DFT results

B2GP-PLYP-D3(BJ)//ωB97X-D3(BJ) predicts that gaseous Nb(NtBu)H (name: (tert-butylimido)hydridoniobium) (remark: the singlet is spin-contaminated, so the true gap is probably about twice this) has an electronic energy of the singlet relative to the triplet of 0.21 eV. LAK + Boltzmann transport with a constant mean free path predicts that orthorhombic ZrPdSi [#62] (r2SCAN-relaxed structure, b < a < c) (remark: not checked against measurements; its Fermi surface is small, so slight doping could change this greatly) has a transverse orbital magnetoresistance Δρ/ρ (averaged over three axes, with field times mean free path at 100 T nm) of 4.6 %, a transverse orbital magnetoresistance Δρ/ρ (averaged over three axes, with field times mean free path at 1000 T nm) of 150 %, a longitudinal orbital magnetoresistance Δρ/ρ (averaged over three axes, with field times mean free path at 100 T nm) of 0.94 % and a longitudinal orbital magnetoresistance Δρ/ρ (averaged over three axes, with field times mean free path at 1000 T nm) of 15 %.